Simulation summary

Task: estimate the r2SCAN result for the (010) surface of Sc3GaAlN5 (Imm2) (8.8 Å film).
Answer: surface energy 1.13 J/m2

Q: What does HISS give for the (1 0 0) WRh₃ surface (Pmmn, orthorhombic) (10.8 Å thick layer)?
A: The density of states within about 0.2 eV of the Fermi level is 0.685 states/eV per atom.

Q: What does PET-OMAD-S (machine-learned potential) give for the (0 1 0) BaRh₂Si₂ surface (P2₁/c, monoclinic) (6.6 Å thick layer)?
A: The surface energy is 1.27 J/m2.

Q: What does MS-PBEl give for Ga substituting for Si in orthorhombic Ba2SiO4 (Pnma) (1 in 4)?
A: The theoretical widest gap near the Fermi level is 4.460 eV and the theoretical gap between filled and empty levels is 0.000 eV.

Q: What does r2SCAN give for Ca₃V₂O₈ (C2/m, monoclinic)?
A: The volume is 13.0 Å³/atom.

Task: estimate the vdW-DF result for a neutral Au vacancy (next to 8 Au and 4 Cu) in Au5Ag2Cu (C2/m) (32-atom cell, from the pure elements) (remark: doubtful: it includes the strain energy of another functional's geometry).
Answer: formation energy 0.07 eV

Q: What does r2SCAN give for a neutral vacancy on the cobalt sublattice in Rb₂Co₂NiS₄ (Fmmm, orthorhombic) (calculated in a cell of 36 atoms)?
A: The mean outward shift of the defect site's first shell of neighbours is 0.244 Å and the largest shift of a host atom is 0.286 Å.

Task: estimate the r2SCAN result for the neutral oxygen self-interstitial in Sr₂ScRuO₆ (R3̄, rhombohedral) (30-atom supercell, elemental reference states) (remark: not the ground state).
Answer: formation energy 1.46 eV

Q: What does TM give for molybdenum incorporated on the niobium sublattice in a sheet of NbAsSe₅ (substituted fraction x = 1/4)?
A: The density of states within about 0.4 eV of the Fermi level is 0.321 states/eV per atom.

Q: What does MACE-MPA-0 (machine-learned potential) give for ordered Sn₀.₅Si₀.₁₂₅Ge₀.₃₇₅ (P3m1, trigonal)?
A: The formation energy is 0.06 eV/atom.

Q: What does r2SCAN give for the (1 1 0) NbMo₂ surface (I4/mmm, tetragonal) (11.2 Å thick layer) (remark: doubtful)?
A: The density of states within about 0.2 eV of the Fermi level is 0.663 states/eV per atom.

Task: estimate the PBEsol result for a neutral Au-on-S antisite in Mn2AuS4 (Fd-3m) (28-atom cell, from the pure elements).
Answer: formation energy 2.12 eV

Q: What does r²SCAN+D3(BJ)-ATM give for the (0 0 1) KInGe₂O₆ surface (C2/c, monoclinic) (8.2 Å thick layer)?
A: The electron affinity is 4.80 eV.

Q: What does r²SCAN+D3(BJ) give for niobium incorporated on the lanthanum sublattice in 3R-LaCuO₂ (substituted fraction x = 1/8) (remark: doubtful: the moment doesn't fit the electron count, so bands are partly filled on this k-mesh)?
A: The theoretical widest gap near the Fermi level is 1.470 eV and the theoretical gap between filled and empty levels is 0.000 eV.

Q: What does r2SCAN give for the (100) surface of SrMg2Ir2 (I4/mmm) (13.1 Å film)?
A: The surface energy is 1.29 J/m2.

Task: estimate the r2SCAN result for sulfur incorporated on the tellurium sublattice (3-fold site) in RuFeTe₄ (P2/m, monoclinic) (substituted fraction x = 1/16).
Answer: substitution energy 0.20 eV